Simulation summary

Formula  Space group  System  Theory  Remark  ²⁷Al nuclear quadrupole coupling constant (NQCC) [MHz]  net unpaired spin inside the atomic Voronoi polyhedron [electrons]
α-alumina  -  Mg substitutional on Al paired with a vacant Al site, charge -1, spin 1/2, about C1 symmetry, nucleus: Al with 6 O at 1.85 to 1.96 Å, 3.98 Å from the atom with the most spin  r²SCAN on HSE06 geometries  the ground state is unsure  2.56  0.006
wurtzite AlN  P63mc  C on N's site next to interstitial H, charge +1, spin 1/2, about Cs symmetry, nucleus: Al with 3 N at 1.84 to 1.85 Å and 1 C at 2.22 Å, 2.22 Å from the atom with the most spin  DD-PBE0 on HSE06 geometries  -  21.5  0.053
rutile titanium dioxide  P4_2/mnm  Al substitutional on Ti, charge 0, spin 1/2, about C1 symmetry, nucleus: Al with 6 O at 1.87 to 1.95 Å, part of the defect, 1.95 Å from the atom with the most spin  DD-PBE0 on HSE06 geometries  -  -2.65  -0.006
diamond cubic silicon  -  substitutional Al paired with substitutional In, charge -1, spin 1/2, about C3v symmetry, nucleus: Al with 3 Si at 2.39 to 2.40 Å and 1 In at 2.71 Å, part of the defect and with the most spin  DD-PBE0 on HSE06 geometries  -  12.5  0.261